Computed values

Within DFT-PBE, TaTi3Si2Ge2 (Pmmm) (+1.5% uniaxial strain along [010]) is found to have a V/N of 15.9 A^3/atom.
Within RPBE, orthorhombic MgMnF4 (No. 65) is found to have a V/N of 12.9 A^3/atom.